RbSrPuCl6 (No. 163) | r2SCAN+U | calculated band gap 2.04 eV
Cs2MnNp2S6 (No. 12) | r2SCAN+rVV10 | electron density of states mass 19 m_e | effective density of conduction states at 300 K 2.1e+21 per cm³ | distance to the next conduction band of its spin 0.00 eV | hole mass 21 m_e | hole density of states mass 8.4 m_e | effective density of valence states at 300 K 6.1e+20 per cm³